Simulation summary

At the r²SCAN+rVV10 level, Bi1 Mg2 Na1 Se1 in P2_1/c shows a shear modulus of 16 GPa and an E of 41 GPa.
At the DFT-r2SCAN level, Mo2 O4 Rb1 in P1 shows a shear modulus of 44 GPa and an E of 116 GPa.
According to r²SCAN+rVV10, As2 Bi1 Sb1 in P3m1 has a shear modulus of 16 GPa and an E of 41 GPa.
At the DFT-r2SCAN level, Al1 N2 Zr4 in Cmcm shows a shear modulus of 99 GPa and an E of 249 GPa.
At the r²SCAN+rVV10 level, Ag2 S2 Sn1 Te1 in Imm2 shows a shear modulus of 11 GPa and an E of 31 GPa.
According to r²SCAN+D4, C1 I1 Y1 in C2/m has a shear modulus of 14 GPa.
According to DFT-r2SCAN, Ge2 Zr1 in Cmcm has a shear modulus of 78.8 GPa and an E of 193 GPa.
At the r²SCAN+rVV10 level, Cu1 Sc1 Te2 Zr5 in Amm2 shows a shear modulus of 61 GPa and an E of 155 GPa.
At the DFT-r2SCAN level, AlB2-type GdB2 shows a shear modulus of 121.6 GPa and an E of 287 GPa.
At the DFT-r2SCAN level, 2H-LiNbSe2 shows a shear modulus of 50 GPa and an E of 122 GPa.
According to r²SCAN+U, Al2 O10 Ti1 V2 in P-1 has a shear modulus of 63 GPa and an E of 157 GPa.
At the r²SCAN+rVV10 level, La8As2O8Se in C2/m shows a shear modulus of 25 GPa and an E of 66 GPa.
At the r²SCAN+U level, Fe2 Hg1 O4 in Fd-3m shows a shear modulus of 44 GPa and an E of 121 GPa.
According to DFT-r2SCAN, Mg1 Na1 Rb1 Sb1 in P4/nmm has a shear modulus of 10 GPa and an E of 24 GPa.
At the r²SCAN+U level, O7 Ti1 V2 in P1 shows a shear modulus of 55 GPa and an E of 147 GPa.
At the r²SCAN+U level, VO(BO3) in R3m shows a shear modulus of 14 GPa and an E of 36 GPa.